DFT results

Na2InGaSe4 (space group I-4); r²SCAN; static dielectric constant: 8.2
CdBe2S2Se (space group Imm2), [100] axis strained uniaxially by -0.8%; r²SCAN; static dielectric constant: 8.8
La2Al2Se3S (space group Pm); PBEsol; static dielectric constant: 28.8
Rb3GaH6 (space group Fm-3m); PBEsol; static dielectric constant: 13.7
LiLaO2 (space group R-3m); r²SCAN; static dielectric constant: 14.3
Si2CN4 (space group Aea2); PBEsol; static dielectric constant: 6.6
CaCdPH (space group P6_3mc); r²SCAN; static dielectric constant: 14.5
BeCd3S2Se2 (space group R3m), -0.5% (10-10) biaxial strain; r²SCAN; static dielectric constant: 9.7
K4IBrCl2F4 (space group Amm2), -1.5% (001) biaxial strain; PBEsol; static dielectric constant: 7.7
CuMg2AlS4 (space group I-42m); r²SCAN; static dielectric constant: 7.0
rock-salt baria, 4 GPa; r²SCAN; static dielectric constant: 42.2 [measured: BaO (Fm-3m) at ambient pressure: static permittivity = 34 (298 K)]
strontium metatantalate (space group P4/mmm); PBEsol (remark: doubtful: two programs disagree under PBEsol); static dielectric constant: 96.2 [measured: SrTa2O6 (phase not stated): static permittivity = 110]